Calculated properties

We ran r²SCAN+D3(BJ) on C8H18N2O4 in #12 (at 1 GPa) and found that its longest distance from H to its first shell of neighbours is 1.091 Å and its change in volume is -5.619 %.